DFT results

formula & space group & case & functional & energy relative to the P-1 order [meV/atom] \\
\hline
ordered Sn$_{0.25}$Si$_{0.25}$Ge$_{0.5}$O$_2$ & C2/m, No. 12 & ordered C2/m structure with 67% unlike-atom pairs & rigid-ion Morse (force field) & -0.057 \\